When Al2CuPt2CoTi2 in P-4m2, tetragonal (+1.5% shear strain between [001] and [100]) is calculated with PBEsol+DMFT (remark: not the ground state), the largest long-lived d-shell local moment in the paramagnetic state is 1.316 μ_B and the largest instantaneous d-shell magnetic moment is 1.690 μ_B.
When Pb3NiBa in I4mm, tetragonal is calculated with PBEsol+DMFT, the largest long-lived d-shell local moment in the paramagnetic state is 0.040 μ_B, the largest instantaneous d-shell magnetic moment is 0.949 μ_B and the ratio of the quasiparticle effective mass to the band mass is 1.125.